According to detailed balance with unit sticking on rev-vdW-DF2, Al(Me-amd)(CH3)2 adsorbed on Al/Ir-terminated IrAl(110) (Me-amd: N,N'-dimethylacetamidinate) (remark: this method missed its lab check on binding energies) has a log₁₀ of the desorption rate coefficient in s⁻¹ at 200 °C of 1.3, a log₁₀ of the desorption rate coefficient in s⁻¹ at 300 °C of 4.8 and a log₁₀ of the desorption rate coefficient in s⁻¹ at 400 °C of 7.2.
At the detailed balance with unit sticking on r2SCAN+rVV10//rev-vdW-DF2 level, adsorbed C2H2 on the Si termination of C49-TiSi2(021) (indexed with a < c < b) (remark: the same calculation in rev-vdW-DF2 missed its lab check on binding energies) shows a log₁₀ of the desorption rate coefficient in s⁻¹ at 200 °C of -9.9, a log₁₀ of the desorption rate coefficient in s⁻¹ at 300 °C of -5.2 and a log₁₀ of the desorption rate coefficient in s⁻¹ at 400 °C of -1.9.
At the detailed balance with unit sticking on optB88-vdW//rev-vdW-DF2 level, MoO2F2_ads on molybdenum (321) (remark: the same calculation in rev-vdW-DF2 missed its lab check on binding energies; some starts fell apart, so it may be short-lived) shows a log₁₀ of the desorption rate coefficient in s⁻¹ at 200 °C of -36.0, a log₁₀ of the desorption rate coefficient in s⁻¹ at 300 °C of -26.5 and a log₁₀ of the desorption rate coefficient in s⁻¹ at 400 °C of -19.9.
According to detailed balance with unit sticking on optB88-vdW//rev-vdW-DF2, CF2O_ads on iridium (211) (remark: the same calculation in rev-vdW-DF2 missed its lab check on binding energies) has a log₁₀ of the desorption rate coefficient in s⁻¹ at 200 °C of 5.4, a log₁₀ of the desorption rate coefficient in s⁻¹ at 300 °C of 7.4 and a log₁₀ of the desorption rate coefficient in s⁻¹ at 400 °C of 8.7.
At the detailed balance with unit sticking on optB88-vdW//rev-vdW-DF2 level, Al(CH3)2Br adsorbed on Al/Sc-terminated Al3Sc(111) (remark: the same calculation in rev-vdW-DF2 missed its lab check on binding energies; some starts fell apart, so it may be short-lived) shows a log₁₀ of the desorption rate coefficient in s⁻¹ at 200 °C of 2.0, a log₁₀ of the desorption rate coefficient in s⁻¹ at 300 °C of 4.6 and a log₁₀ of the desorption rate coefficient in s⁻¹ at 400 °C of 6.5.
At the detailed balance with unit sticking on rev-vdW-DF2 level, CH3CH(CH3)NH2 on a NiSi(010) surface terminated by both Ni and Si atoms (indexed with b < a < c) (remark: this method missed its lab check on binding energies) shows a log₁₀ of the desorption rate coefficient in s⁻¹ at 200 °C of 1.6, a log₁₀ of the desorption rate coefficient in s⁻¹ at 300 °C of 4.3 and a log₁₀ of the desorption rate coefficient in s⁻¹ at 400 °C of 6.1.
At the detailed balance with unit sticking on r2SCAN+rVV10//rev-vdW-DF2 level, AlH(CH3)I adsorbate on the aluminum-terminated (001) face of θ-CuAl2 (remark: the same calculation in rev-vdW-DF2 missed its lab check on binding energies) shows a log₁₀ of the desorption rate coefficient in s⁻¹ at 200 °C of -3.7, a log₁₀ of the desorption rate coefficient in s⁻¹ at 300 °C of -0.1 and a log₁₀ of the desorption rate coefficient in s⁻¹ at 400 °C of 2.4.
According to detailed balance with unit sticking on r2SCAN+rVV10//rev-vdW-DF2, chd adsorbed on Si-terminated hexagonal MoSi2(10-11) (chd: 1,3-cyclohexadiene) (remark: the same calculation in rev-vdW-DF2 missed its lab check on binding energies) has a log₁₀ of the desorption rate coefficient in s⁻¹ at 200 °C of 0.6, a log₁₀ of the desorption rate coefficient in s⁻¹ at 300 °C of 3.6 and a log₁₀ of the desorption rate coefficient in s⁻¹ at 400 °C of 5.6.
According to detailed balance with unit sticking on rev-vdW-DF2, Ni(CH2CHCH2)2 on Si-terminated NiSi2(111) (remark: this method missed its lab check on binding energies) has a log₁₀ of the desorption rate coefficient in s⁻¹ at 200 °C of -12.0, a log₁₀ of the desorption rate coefficient in s⁻¹ at 300 °C of -6.8 and a log₁₀ of the desorption rate coefficient in s⁻¹ at 400 °C of -3.1.
According to detailed balance with unit sticking on rev-vdW-DF2, atomic Br adsorbed on N/Ti-terminated TiN(100) (remark: this method missed its lab check on binding energies) has a log₁₀ of the desorption rate coefficient in s⁻¹ at 200 °C of -22.9, a log₁₀ of the desorption rate coefficient in s⁻¹ at 300 °C of -16.5 and a log₁₀ of the desorption rate coefficient in s⁻¹ at 400 °C of -12.0.
At the detailed balance with unit sticking on RPBE//rev-vdW-DF2 level, C2H4_ads on ruthenium (0001) (remark: the same calculation in rev-vdW-DF2 missed its lab check on binding energies) shows a log₁₀ of the desorption rate coefficient in s⁻¹ at 200 °C of 11.2, a log₁₀ of the desorption rate coefficient in s⁻¹ at 300 °C of 12.2 and a log₁₀ of the desorption rate coefficient in s⁻¹ at 400 °C of 12.9.
According to detailed balance with unit sticking on r2SCAN+rVV10//rev-vdW-DF2, SiCl2 on the silicon-terminated PtSi(011) surface, Miller index referred to axes b < a < c (remark: the same calculation in rev-vdW-DF2 missed its lab check on binding energies) has a log₁₀ of the desorption rate coefficient in s⁻¹ at 200 °C of -7.9, a log₁₀ of the desorption rate coefficient in s⁻¹ at 300 °C of -3.6 and a log₁₀ of the desorption rate coefficient in s⁻¹ at 400 °C of -0.6.
According to detailed balance with unit sticking on optB88-vdW//rev-vdW-DF2, cyclo[CH(SiI3)CHCHCHCH] adsorbed on Co/Si-terminated CoSi(100) (remark: the same calculation in rev-vdW-DF2 missed its lab check on binding energies) has a log₁₀ of the desorption rate coefficient in s⁻¹ at 200 °C of -4.4, a log₁₀ of the desorption rate coefficient in s⁻¹ at 300 °C of -0.3 and a log₁₀ of the desorption rate coefficient in s⁻¹ at 400 °C of 2.6.
According to detailed balance with unit sticking on optB88-vdW//rev-vdW-DF2, SiBr3I adsorbed on Si-terminated t-WSi2(112) (remark: the same calculation in rev-vdW-DF2 missed its lab check on binding energies; an adsorbate has partly split) has a log₁₀ of the desorption rate coefficient in s⁻¹ at 200 °C of 4.0, a log₁₀ of the desorption rate coefficient in s⁻¹ at 300 °C of 6.1 and a log₁₀ of the desorption rate coefficient in s⁻¹ at 400 °C of 7.5.
At the detailed balance with unit sticking on r2SCAN+rVV10//rev-vdW-DF2 level, SiH3I adsorbed on Si-terminated MnP-type RhSi(011) (axes b < a < c) (remark: the same calculation in rev-vdW-DF2 missed its lab check on binding energies; a pose with a barely broken bond is lower; some starts fell apart, so it may be short-lived) shows a log₁₀ of the desorption rate coefficient in s⁻¹ at 200 °C of 6.7, a log₁₀ of the desorption rate coefficient in s⁻¹ at 300 °C of 8.5 and a log₁₀ of the desorption rate coefficient in s⁻¹ at 400 °C of 9.6.
At the detailed balance with unit sticking on rev-vdW-DF2 level, AlH(CH3)Cl on Al/Co-terminated CoAl(110) (remark: this method missed its lab check on binding energies; some starts fell apart, so it may be short-lived) shows a log₁₀ of the desorption rate coefficient in s⁻¹ at 200 °C of -11.1, a log₁₀ of the desorption rate coefficient in s⁻¹ at 300 °C of -6.2 and a log₁₀ of the desorption rate coefficient in s⁻¹ at 400 °C of -2.8.